Calculated properties

ωB97X-D3(BJ) predicts that the protolysis reaction TiCl4(g) + CH3C(O)OH(g) → Ti(CH3C(O)O)Cl3(g) + HCl(g) has a reaction entropy at 298 K and 1 bar of -11.6 J/(mol K) and a zero-point contribution to the reaction enthalpy of -12.9 kJ/mol. PBEsol ΔSCF on r²SCAN+rVV10 geometries predicts that a C atom (bonded to H and 2 C; C-C 1.39 Å) of intact adsorbed aniline on AlN (0001) face with adsorbed fluorine (F/top-layer Al atomic ratio = 0.75) (adsorbed at an areal density of 1.00/nm²) (remark: its lab check passed, but had no case like this; the slab has an unscreened polarization field; the slab's own field lowers the top's lines by roughly 0.55 eV against the substrate's; a bond of the surface opens) has a core-level C 1s binding energy (from the vacuum level of the adsorbate-free surface, calibrated to one measured line) of 290.85 eV.